Calculated properties

Task: estimate the r2SCAN+rVV10 result for a Si atom (bonded to 4 Cl) of intact adsorbed SiCl4 on bare (110)-oriented molybdenum surface (adsorbed at an areal density of 0.89/nm²) (remark: at best metastable, as a reacted form is lower).
Answer: minimum Si–Cl bond length 2.02 Å, maximum bond distance r_max(Si–Cl) 2.05 Å and height above the topmost non-hydrogen atom of the adsorbate-free surface 3.5 Å

Task: estimate the r2SCAN+rVV10 result for a Si atom (bonded to 2 Cl, and to N of the surface) of intact adsorbed SiCl2 on β-Si3N4 (0001) with surface densities of 6.0 nm⁻² for NH2 and 6.0 nm⁻² for NH (adsorbed at an areal density of 0.67/nm²) (remark: at best metastable, as a reacted form is lower).
Answer: minimum Si–Cl bond length 2.17 Å, maximum bond distance r_max(Si–Cl) 2.18 Å, interatomic distance of the Si-N bond (adsorbate to substrate) 1.93 Å and height above the topmost non-hydrogen atom of the adsorbate-free surface 1.7 Å

Task: estimate the r2SCAN+rVV10 result for a Si atom (in Cl5Si2; bonded to 3 Cl and Si) of the adsorbed product of the step Si-H* + Si2Cl6 → Si-Si(SiCl3)Cl2* + HCl (SiCl3 = trichlorosilyl) on H-terminated Si(100)-(2×1) (one H per dimer atom) (adsorbed at an areal density of 0.85/nm²) (remark: the product may have lower forms).
Answer: minimum Si–Cl bond length 2.03 Å, maximum bond distance r_max(Si–Cl) 2.04 Å, length of the Si–Si bond 2.33 Å and height above the topmost non-hydrogen atom of the adsorbate-free surface 3.9 Å

Task: estimate the r2SCAN+rVV10 result for a Si atom (in Cl2Si; bonded to 2 Cl, and to 3 Co of the surface) of reacted Si2Cl6 (split into Cl3Si2 (on Co) and 3 × Cl (on Co)) on bare Co(0001) (coverage 1.19 per nm²) (remark: other products may be lower).
Answer: minimum Si–Cl bond length 2.06 Å, maximum bond distance r_max(Si–Cl) 2.14 Å, smallest r(Si–Co) to a substrate atom 2.21 Å, longest Si–Co(surf) bond length 2.70 Å and height above the topmost non-hydrogen atom of the adsorbate-free surface 2.0 Å

Task: estimate the r2SCAN+rVV10 result for a Si atom (in Cl5Si2; bonded to 3 Cl and Si) of reacted Si2Cl6 (split into Cl5Si2 (on O) and Cl (on Si)) on dried amorphous SiO2, with strained, exposed Si and 1.4 free OH per nm² (coverage 0.69 per nm²) (remark: one small patch, and a learned potential made the glass; the surface is metastable, as it has a lower form; other products may be lower).
Answer: minimum Si–Cl bond length 2.03 Å, maximum bond distance r_max(Si–Cl) 2.04 Å, length of the Si–Si bond 2.36 Å and height above the topmost non-hydrogen atom of the adsorbate-free surface 2.5 Å

Task: estimate the r2SCAN+rVV10 result for a Si atom (bonded to 2 Cl, and to O and Ru of the surface) of intact adsorbed SiCl2 on Ru(0001)-(2×2) with 0.25 ML of O in hcp sites (adsorbed at an areal density of 0.99/nm²) (remark: a bond of the surface opens).
Answer: minimum Si–Cl bond length 2.04 Å, maximum bond distance r_max(Si–Cl) 2.22 Å, interatomic distance of the Si-O bond (adsorbate to substrate) 1.65 Å, interatomic distance of the Si-Ru bond (adsorbate to substrate) 2.32 Å and height above the topmost non-hydrogen atom of the adsorbate-free surface 0.9 Å